First-principles data

Crystal & Case & Theory & Remark & Shortest W_ads–Si_surf bond distance [Å] & Shortest W_ads–Co_surf bond distance [Å] & Shortest Cl_ads–Si_surf bond distance [Å] & Largest-magnitude change in W-Cl bond length on adsorption (signed) [Å] \\
\hline
WCl$_{5}$ on unpassivated CoSi$_{2}$(111), Si-Co-Si trilayer-terminated & adsorbed without dissociation, 0.91/nm² & r²SCAN+rVV10 & at best metastable, as a reacted form is lower in r2SCAN+rVV10 & 2.87 & 2.44 & 2.16 & 0.266 \\